{"compound": "indium(II) sulfide", "system": "two-dimensional crystal, -0.5% biaxial strain in its plane", "method": "PW91", "hole effective mass (harmonic mean over directions) [mₑ]": 0.591, "strain-induced change in total energy [meV per atom]": 0.296, "average in-plane stress (tensile positive) [N/m]": -0.179}
{"compound": "Cs3LuBr6", "space_group": "Fm-3m, no. 225", "system": "at 1 GPa", "method": "RPBE", "remark": "doubtful", "hole effective mass (harmonic mean over directions) [mₑ]": 2.529}